DFT results

According to rev-vdW-DF2, the reaction CN* → C* + N* on Si-terminated C54-TiSi2(111) (remark: this method missed its lab check; the surface itself rearranges) has an activation barrier from the adsorbed reactant of 1.05 eV.
At the r2SCAN+rVV10//rev-vdW-DF2 level, the decomposition of the RuH adsorbate to Ru and H adatoms on ruthenium (0001) (remark: the same calculation in rev-vdW-DF2 missed its lab check) shows an activation barrier from the adsorbed reactant of 0.16 eV.
At the RPBE//rev-vdW-DF2 level, the reaction MoH(CO)* → Mo(CO)* + H* on Mo(110) shows an activation barrier from the adsorbed reactant of 0.43 eV.
At the rev-vdW-DF2 level, bond scission in MoF5* yielding MoF4* + F* on hexagonal MoSi2(10-11) terminated by Si atoms (remark: this method missed its lab check; the surface itself rearranges; it probably has a faster way to split; further bonds break past the saddle) shows an activation barrier from the adsorbed reactant of 0.13 eV and an energy of the transition state relative to the gas-phase reactant of -2.20 eV.
At the RPBE//rev-vdW-DF2 level, the dissociation of adsorbed CHCHCCHC into adsorbed CCHCCHC and H on Rh(111) shows an activation barrier from the adsorbed reactant of 0.84 eV.
At the optB88-vdW//rev-vdW-DF2 level, the reaction AlBrCl3* → AlBrCl2* + Cl* on Al/Sc-terminated Al3Sc(111) (remark: the same calculation in rev-vdW-DF2 missed its lab check) shows an activation barrier from the adsorbed reactant of 0.33 eV.
According to RPBE//rev-vdW-DF2, the reaction C2H6* → C2H5* + H* on Ir(111) (remark: the reactant is unbound in this method, so this means little) has an activation barrier from the adsorbed reactant of 0.80 eV.
According to RPBE//rev-vdW-DF2, SiH3CH3* dissociation to SiH2CH3* + H* on the NiSi(111) surface exposing both Ni and Si (remark: the reactant is unbound in this method, so this means little) has an activation barrier from the adsorbed reactant of 0.33 eV.
According to optB88-vdW//rev-vdW-DF2, CH3NCH* dissociation into CH3N* and CH* on the Al/Rh-terminated RhAl(110) surface (remark: the same calculation in rev-vdW-DF2 missed its lab check) has an activation barrier from the adsorbed reactant of 1.46 eV.
According to RPBE//rev-vdW-DF2, the reaction Hf(Cp)* → Hf* + (Cp)* on Hf/N-terminated HfN(100) (remark: the program warned about an electronic state; the saddle has no imaginary mode on a rigid slab; close to its periodic image, so may depend on the cell's size; a much lower path may exist) has an activation barrier from the adsorbed reactant of 2.18 eV.
According to optB88-vdW//rev-vdW-DF2, dissociation of adsorbed HCHO into HCO* and H* on Al-terminated RuAl(100) (remark: the same calculation in rev-vdW-DF2 missed its lab check) has an activation barrier from the adsorbed reactant of 0.84 eV and an energy of the transition state relative to the gas-phase reactant of -1.17 eV.
According to optB88-vdW//rev-vdW-DF2, the reaction Al(acac)Cl2* → AlCl2* + acac* on Al-terminated θ-CuAl2(001) (acac: acetylacetonate) (remark: the same calculation in rev-vdW-DF2 missed its lab check; an adsorbate has partly split; DFT didn't follow the whole path) has an activation barrier from the adsorbed reactant of 1.07 eV.
According to optB88-vdW//rev-vdW-DF2, the dissociation of adsorbed CH4 into adsorbed CH3 and H on Pt(111) (remark: the same calculation in rev-vdW-DF2 missed its lab check) has an activation barrier from the adsorbed reactant of 0.78 eV and an energy of the transition state relative to the gas-phase reactant of 0.59 eV.
According to rev-vdW-DF2, the splitting of adsorbed Ta(NH2)I2 into adsorbed Ta(NH)I2 and one hydrogen adatom on the nitrogen-terminated (10-11) plane of epsilon-phase TaN (remark: this method missed its lab check) has an activation barrier from the adsorbed reactant of 0.61 eV.
At the rev-vdW-DF2 level, the reaction AlCpI* → Al(Cp)* + I* on Al/Ir-terminated IrAl(110) (remark: this method missed its lab check; the saddle has no imaginary mode on a rigid slab; close to its periodic image, so may depend on the cell's size) shows an activation barrier from the adsorbed reactant of 0.62 eV.
At the optB88-vdW//rev-vdW-DF2 level, *SiH3SiH2SiH2 → *SiH3SiH2 + *SiH2 on the Si-terminated (10-12) facet of TaSi2 (remark: the same calculation in rev-vdW-DF2 missed its lab check) shows an activation barrier from the adsorbed reactant of 0.68 eV.